Calculated properties

A (111) thin film of ordered W0.5Mo0.5 (≈7-Å-thick layer) was studied in HSE06, where its N(E) within ~0.2 eV of E_F equals 0.652 states/eV per atom.